Simulation summary

We ran OFR2 on a neutral Ni-on-Sn antisite defect in SnNi$_7$ (Fm$\bar{3}$m) (32-atom cell, Sn-rich) (remark: doubtful: it includes the strain energy of another functional's geometry) and found that its E$_{form}$ is 0.6 eV.
When a neutral Ir vacancy in Ba2IrAgN (P4/mmm) (30-atom cell, from the pure elements) is calculated with HSE06 (remark: doubtful: it includes the strain energy of another functional's geometry), the E$_{form}$ is 2.8 eV.
When a neutral vacant Zr site (site 2 of 5) in Zr$_{12}$HfMg$_3$ (P4/mmm) (32-atom cell, from the pure elements) is calculated with PET-OMat-S (machine-learned potential), the E$_{form}$ is 2.4 eV.
We ran HSE06 on a neutral vacant Hf site in Ti$_2$ZrHfAs$_2$ (I4mm) (30-atom cell, from the pure elements) (remark: doubtful: it includes the strain energy of another functional's geometry) and found that its E$_{form}$ is 3.2 eV.
When a neutral vacant Mo site in MoWGe$_2$Si$_2$ (Amm2) (36-atom cell, from the pure elements) is calculated with r2SCAN, the E$_{form}$ is 2.9 eV.
We ran r²SCAN+SOC on a neutral vacant Pd site in Zn$_2$Au$_2$Pd (R$\bar{3}$m) (35-atom cell, from the pure elements) (remark: doubtful: it includes the strain energy of another functional's geometry) and found that its E$_{form}$ is 1.1 eV.
We ran PBEsol on a neutral native Se interstitial in AlV$_4$Se$_8$ (F$\bar{4}$3m) (26-atom cell, from the pure elements) and found that its E$_{form}$ is 1.8 eV.
When a neutral vacant Li site in MnCu$_3$LiSe$_4$ (P$\bar{4}$3m) (36-atom cell, from the pure elements) is calculated with r2SCAN, the E$_{form}$ is 2.1 eV.
When a neutral vacant Zn site (site 4 of 5) in Zn$_7$AuY$_2$ (P$\bar{4}$m2) (30-atom cell, from the pure elements) is calculated with PET-MAD-S 1.6 (machine-learned potential) (remark: doubtful: it relaxed to a cell whose proportions differ from the given one's by over 8%), the E$_{form}$ is 0.8 eV.
We ran HSE06 on a neutral vacant Bi site (site 1 of 2) in Bi$_2$Se$_3$ (P2$_1$/m) (40-atom cell, Se-rich) (remark: doubtful: it includes the strain energy of another functional's geometry) and found that its E$_{form}$ is 1.4 eV.
We ran r²SCAN+rVV10 on a neutral La vacancy in CsCl-type LaIn (Pm-3m) (32-atom cell, In-rich) (remark: doubtful) and found that its E$_{form}$ is 1.0 eV.
When a neutral Nb-on-Zr antisite defect in NbTiZrN$_3$ (C2/c) (36-atom cell, from the pure elements) is calculated with r2SCAN, the E$_{form}$ is 1.4 eV.
We ran SOGGA11 on a neutral Nb-on-vanadium antisite defect in Ga$_2$V$_2$Nb (P4/mbm) (30-atom cell, from the pure elements) (remark: doubtful: it includes the strain energy of another functional's geometry) and found that its E$_{form}$ is 0.0 eV.
When a neutral N interstitial in AlB2-type VB$_2$ (P6/mmm) (24-atom cell, B-rich) is calculated with PET-OMat-S (machine-learned potential), the E$_{form}$ is 4.8 eV.
When a neutral Se-on-Te antisite defect in a sheet of ordered MoSe$_{1.5}$Te$_{0.5}$ (36-atom cell, from the pure elements) is calculated with HSE06, the E$_{form}$ is -0.7 eV.
When a neutral Sb-on-P antisite defect (site 2 of 3) in AlInPSb (Pmm2) (24-atom cell, from the pure elements) is calculated with vdW-DF-C09, the E$_{form}$ is 0.7 eV.
We ran PET-OMAD-S (machine-learned potential) on a neutral Sb vacancy (site 2 of 4) in Sb8Te3 (C2/m) (33-atom cell, Sb-rich) (remark: doubtful: it includes the strain energy of another functional's geometry) and found that its E$_{form}$ is 1.4 eV.
We ran PBEsol on a neutral Ru-on-Al antisite defect (next to 6 Al, 2 Cu and 6 Ru) in Al$_4$CuRu$_4$Nb (Amm2) (40-atom cell, from the pure elements) and found that its E$_{form}$ is 2.2 eV.
When a neutral Y vacancy in Y3Ag3SnSe8 (R-3m) (30-atom cell, from the pure elements) is calculated with PET-OMat-S+D3(BJ) (machine-learned potential), the E$_{form}$ is 6.2 eV.
When a neutral In-on-Ga antisite (site 1 of 3) in In4Ga3N7 (R3m) (42-atom cell, from the pure elements) is calculated with PET-OMat-S (machine-learned potential), the E$_{form}$ is 0.8 eV.
When a neutral Pd vacancy (site 4 of 4) in Nb2Pd9Bi (P4/mmm) (24-atom cell, from the pure elements) is calculated with r²SCAN+SOC (remark: doubtful: it includes the strain energy of another functional's geometry), the E$_{form}$ is 1.3 eV.
When a neutral Zr-on-Ti antisite defect in TiZr$_2$GeO$_8$ (C222) (48-atom cell, from the pure elements) is calculated with mBEEF (remark: doubtful: it includes the strain energy of another functional's geometry), the E$_{form}$ is -1.1 eV.
When a neutral O interstitial in Al$_4$CuAg$_2$Ir (P3m1) (32-atom cell, from the pure elements) is calculated with vdW-DF-C09 (remark: doubtful: it includes the strain energy of another functional's geometry), the E$_{form}$ is -2.4 eV.
When a neutral Nb-on-Al antisite defect (next to 6 Al and 8 Ru) in Al$_5$Ru$_7$Nb$_2$ (P2/m) (28-atom cell, from the pure elements) is calculated with mBEEF (remark: doubtful: it includes the strain energy of another functional's geometry), the E$_{form}$ is 0.2 eV.
When a neutral Ga-on-Cr antisite in TaCrGaC (P-6m2) (32-atom cell, from the pure elements) is calculated with PBEsol, the E$_{form}$ is 2.0 eV.
When a neutral vacant Ta site in Nb$_5$TaC$_3$ (R3) (36-atom cell, from the pure elements) is calculated with r2SCAN, the E$_{form}$ is 5.3 eV.
When a neutral vacant Hg site (site 2 of 4) in Zn$_3$Hg$_4$CdS$_8$ (P3m1) (48-atom cell, from the pure elements) is calculated with r²SCAN+D3(BJ) (remark: doubtful: it includes the strain energy of another functional's geometry), the E$_{form}$ is 2.5 eV.
We ran PBEsol on a neutral Ag vacancy in RuAgCuO4 (Imma) (28-atom cell, from the pure elements) (remark: doubtful) and found that its E$_{form}$ is 0.4 eV.
We ran vdW-DF3-opt2 on a neutral native N interstitial in Mo$_4$TaN$_5$ (Amm2) (50-atom cell, from the pure elements) (remark: doubtful: it includes the strain energy of another functional's geometry) and found that its E$_{form}$ is 4.0 eV.
We ran r²SCAN+D3(BJ) on a neutral Pd-on-Bi antisite in Ti2Pd2GaBi (I-42d) (24-atom cell, from the pure elements) and found that its E$_{form}$ is 2.1 eV.
When a neutral H interstitial in BiScS$_2$ (P1) (32-atom cell, from the pure elements) is calculated with PET-OMAD-S (machine-learned potential), the E$_{form}$ is 0.0 eV.
We ran PET-OMat-S (machine-learned potential) on a neutral Ru-on-Pd antisite defect in GaPdRuZr (I$\bar{4}$m2) (32-atom cell, from the pure elements) and found that its E$_{form}$ is 0.3 eV.